{"compound": "gas-phase reaction CdMe2 + NH3 → CdMe(NH2) + CH4", "method": "transition-state theory on CCSD(T)//PBE0-D3(BJ)", "remark": "not checked against measurements; a structure keeps a stray imaginary mode; the barrier from the reactants' complex may be much higher", "log10 of the pseudo-first-order rate constant in s⁻¹ at 100 Pa of co-reactant and 200 °C": -10.4, "log10 of the pseudo-first-order rate constant in s⁻¹ at 100 Pa of co-reactant and 300 °C": -7.9, "log10 of the pseudo-first-order rate constant in s⁻¹ at 100 Pa of co-reactant and 400 °C": -6.1}
{"compound": "the gas-phase reaction Ru(dmpd)2 + H2 → Ru(dmpd)H + Hdmpd", "system": "dmpd: 2,4-dimethylpentadienyl", "method": "transition-state theory on ωB97M(2)//PBE0-D3(BJ)", "remark": "not checked against measurements; the saddle lies below the separated products; far from the other functionals; oxidative addition wasn't searched", "log10 of the pseudo-first-order rate constant in s⁻¹ at 100 Pa of co-reactant and 200 °C": -16.3, "log10 of the pseudo-first-order rate constant in s⁻¹ at 100 Pa of co-reactant and 300 °C": -11.4, "log10 of the pseudo-first-order rate constant in s⁻¹ at 100 Pa of co-reactant and 400 °C": -7.9}
{"compound": "gas-phase reaction Ti(C5Me5)(OMe)3 + NH3 → Ti(NH2)(OMe)3 + C5Me5H", "method": "transition-state theory on r2SCAN-D4//PBE0-D3(BJ)", "remark": "not checked against measurements; the barrier from the reactants' complex may be much higher", "log10 of the pseudo-first-order rate constant in s⁻¹ at 100 Pa of co-reactant and 200 °C": -12.0, "log10 of the pseudo-first-order rate constant in s⁻¹ at 100 Pa of co-reactant and 300 °C": -9.5, "log10 of the pseudo-first-order rate constant in s⁻¹ at 100 Pa of co-reactant and 400 °C": -7.7}
{"compound": "gas-phase reaction Si(OiPr)4 + HF → SiF(OiPr)3 + iPrOH", "method": "transition-state theory on ωB97M(2)//PBE0-D3(BJ)", "remark": "not checked against measurements; the barrier from the reactants' complex may be much higher", "log10 of the pseudo-first-order rate constant in s⁻¹ at 100 Pa of co-reactant and 200 °C": -3.9, "log10 of the pseudo-first-order rate constant in s⁻¹ at 100 Pa of co-reactant and 300 °C": -2.7, "log10 of the pseudo-first-order rate constant in s⁻¹ at 100 Pa of co-reactant and 400 °C": -1.9}
{"compound": "gas-phase reaction SiPh(OMe)3 + NH3 → Si(NH2)(OMe)3 + C6H6", "method": "transition-state theory on CCSD(T)//PBE0-D3(BJ)", "remark": "not checked against measurements; the barrier from the reactants' complex may be much higher", "log10 of the pseudo-first-order rate constant in s⁻¹ at 100 Pa of co-reactant and 200 °C": -19.7, "log10 of the pseudo-first-order rate constant in s⁻¹ at 100 Pa of co-reactant and 300 °C": -15.9, "log10 of the pseudo-first-order rate constant in s⁻¹ at 100 Pa of co-reactant and 400 °C": -13.2}
{"compound": "gas-phase reaction Ge(hmds)2 + NH3 → Ge(NH2)(hmds) + SiMe3(NHSiMe3)", "system": "hmds: bis(trimethylsilyl)amido", "method": "transition-state theory on PBE0-D3(BJ)", "remark": "not checked against measurements; the barrier from the reactants' complex may be much higher", "log10 of the pseudo-first-order rate constant in s⁻¹ at 100 Pa of co-reactant and 200 °C": -0.8, "log10 of the pseudo-first-order rate constant in s⁻¹ at 100 Pa of co-reactant and 300 °C": -0.3, "log10 of the pseudo-first-order rate constant in s⁻¹ at 100 Pa of co-reactant and 400 °C": 0.0}
{"compound": "gas-phase reaction AlMe2(OiPr) + H2O → AlMe(OH)(OiPr) + CH4", "method": "transition-state theory on CCSD(T)//PBE0-D3(BJ)", "remark": "not checked against measurements; the reactants first form a complex; the barrier from the reactants' complex may be much higher", "log10 of the pseudo-first-order rate constant in s⁻¹ at 100 Pa of co-reactant and 200 °C": 2.2, "log10 of the pseudo-first-order rate constant in s⁻¹ at 100 Pa of co-reactant and 300 °C": 2.2, "log10 of the pseudo-first-order rate constant in s⁻¹ at 100 Pa of co-reactant and 400 °C": 2.3}
{"compound": "gas-phase reaction TaI5 + H2S → TaI4(SH) + HI", "method": "transition-state theory on CCSD(T)//PBE0-D3(BJ)", "remark": "not checked against measurements; the barrier from the reactants' complex may be much higher", "log10 of the pseudo-first-order rate constant in s⁻¹ at 100 Pa of co-reactant and 200 °C": -0.7, "log10 of the pseudo-first-order rate constant in s⁻¹ at 100 Pa of co-reactant and 300 °C": -0.2, "log10 of the pseudo-first-order rate constant in s⁻¹ at 100 Pa of co-reactant and 400 °C": 0.2}
{"compound": "gas-phase reaction AlMeCl2 + NH3 → AlCl2(NH2) + CH4", "method": "transition-state theory on r2SCAN-D4//PBE0-D3(BJ)", "remark": "not checked against measurements; the barrier from the reactants' complex may be much higher", "log10 of the pseudo-first-order rate constant in s⁻¹ at 100 Pa of co-reactant and 200 °C": 2.7, "log10 of the pseudo-first-order rate constant in s⁻¹ at 100 Pa of co-reactant and 300 °C": 2.6, "log10 of the pseudo-first-order rate constant in s⁻¹ at 100 Pa of co-reactant and 400 °C": 2.6}
{"compound": "gas-phase reaction YCp3 + H2O → YCp2(OH) + CpH", "method": "transition-state theory on PBE0-D3(BJ)", "remark": "not checked against measurements; the saddle lies below the separated products; the barrier from the reactants' complex may be much higher", "log10 of the pseudo-first-order rate constant in s⁻¹ at 100 Pa of co-reactant and 200 °C": 2.3, "log10 of the pseudo-first-order rate constant in s⁻¹ at 100 Pa of co-reactant and 300 °C": 2.4, "log10 of the pseudo-first-order rate constant in s⁻¹ at 100 Pa of co-reactant and 400 °C": 2.5}
{"compound": "gas-phase reaction SiH3Cl + NH3 → SiH3(NH2) + HCl", "method": "transition-state theory on r2SCAN-D4//PBE0-D3(BJ)", "remark": "not checked against measurements; the barrier from the reactants' complex may be much higher", "log10 of the pseudo-first-order rate constant in s⁻¹ at 100 Pa of co-reactant and 200 °C": -3.0, "log10 of the pseudo-first-order rate constant in s⁻¹ at 100 Pa of co-reactant and 300 °C": -2.0, "log10 of the pseudo-first-order rate constant in s⁻¹ at 100 Pa of co-reactant and 400 °C": -1.2}
{"compound": "the gas-phase reaction Mo(EtCp)2H2 + H2 → Mo(EtCp)H3 + EtCpH", "method": "transition-state theory on r2SCAN-D4//PBE0-D3(BJ)", "remark": "not checked against measurements; the saddle lies below the separated products; a ground state's spin is unsure; the products need a change of spin; oxidative addition wasn't searched", "log10 of the pseudo-first-order rate constant in s⁻¹ at 100 Pa of co-reactant and 200 °C": -24.5, "log10 of the pseudo-first-order rate constant in s⁻¹ at 100 Pa of co-reactant and 300 °C": -19.5, "log10 of the pseudo-first-order rate constant in s⁻¹ at 100 Pa of co-reactant and 400 °C": -16.0}